| Compound | Space group | System | Functional | Calculated smallest direct gap [eV] |
|---|---|---|---|---|
| RbAlSe2O8 | P-3m1 | at 16 GPa | HSE06 | 5.671 |
| Ca2CdSbBi | Cmc21 | - | revM06 | 1.935 |